Within SevenNet-l3i5 (machine-learned potential), intermetallic Fe7Pd [R-3m, rhombohedral] is found to have a shear modulus (VRH average) of 54.76 GPa, a Young's modulus E in the Hill approximation of 152.3 GPa, an elastic modulus C11 of 349.0 GPa, an elastic modulus C12 of 208.2 GPa, an elastic modulus C13 of 164.8 GPa and an elastic modulus C33 of 318.8 GPa. Within GGA-PBEsol, CaS2SeTeZn3 [Pmm2, orthorhombic] is found to have a shear modulus (VRH average) of 14.96 GPa, a Young's modulus E in the Hill approximation of 41.22 GPa, a Voigt-Reuss-Hill Poisson ratio ν_VRH of 0.378, an isotropic aggregate V_P of 4.220 km/s and an aggregate shear-wave velocity V_S of 1.869 km/s. MoGaN2 (molybdenum gallium nitride) [P3m1, trigonal] was studied in PET-MAD-S 1.6 (machine-learned potential), where its shear modulus (VRH average) equals 97.79 GPa, its Young's modulus E in the Hill approximation equals 255.9 GPa, its elastic modulus C11 equals 332.7 GPa, its elastic modulus C12 equals 130.7 GPa, its elastic modulus C13 equals 149.3 GPa and its elastic modulus C33 equals 533.8 GPa. Within GGA-PBEsol, SiSnO4 [P21/c] is found to have a shear modulus (VRH average) of 131.2 GPa, a Young's modulus E in the Hill approximation of 329.6 GPa, a Voigt-Reuss-Hill Poisson ratio ν_VRH of 0.256, an isotropic aggregate V_P of 8.219 km/s and an aggregate shear-wave velocity V_S of 4.706 km/s.